First-principles data

Within DFT (r2SCAN), the (010) surface of RuNiSi2 (Pmn21) (16.4 Å thick film) is found to have an E_surf of 2.93 J m⁻².

Within DFT-PBE, the (001) surface of stishovite (SiO2) (4.0 Å thick film) (remark: doubtful: it includes the strain energy of another functional's geometry) is found to have an E_surf of 2.79 J m⁻². Experiment gives SiO2 (phase not stated) a mean surface energy of 0.287 J/m² (surface free energy in vacuo).

The (11-20) surface of In3Al2P5 (R3m) (4.1 Å film) was studied in PET-OMAD-S (machine-learned potential), where its E_surf equals 0.66 J m⁻².

Within DFT-PBEsol, the (110) surface of CoPd2Ni2 (I4mm) (7.4 Å thick film) is found to have an E_surf of 2.19 J m⁻².

Within DFT-PBE, the (001) surface of CdAs (Pbca) (12.2 Å film) is found to have an E_surf of 0.35 J m⁻².

Within SevenNet-0 (machine-learned potential), the (100) surface of Pt2CuAl6 (I4/mmm) (6.2 Å film) is found to have an E_surf of 1.10 J m⁻².

The (010) surface of HfVO4 (Cmmm) (13.3 Å thick film) was studied in DFT-PBE (remark: doubtful), where its E_surf equals 0.64 J m⁻².

Within DFT-PBEsol, the (110) surface of LuNiP (F-43m) (10.2 Å thick film) is found to have an E_surf of 1.70 J m⁻².

The (001) surface of Sr2CuO3 (Immm) (19.0 Å thick film) was studied in RPBE+U (remark: doubtful: it includes the strain energy of another functional's geometry), where its E_surf equals 0.45 J m⁻².

Within r²SCAN+D4, the (110) surface of chalcopyrite AgGaS2 (I-42d) (10.2 Å thick film) is found to have an E_surf of 0.58 J m⁻².

Within DFT-PBE, the (111) surface of vacancy-ordered double perovskite Rb2SnCl6 (17.5 Å thick film) (remark: doubtful: it includes the strain energy of another functional's geometry) is found to have an E_surf of 0.04 J m⁻².

Within r²SCAN+rVV10, the (010) surface of WMoGeSi3 (Amm2) (9.1 Å film) (remark: doubtful: it includes the strain energy of another functional's geometry) is found to have an E_surf of 2.48 J m⁻².